First-principles data

r2SCAN+U gives EuAg$_{4}$Sb$_{2}$ (R$\bar{3}$m) a mean spins with what they induce (Eu) of 7.04 μB.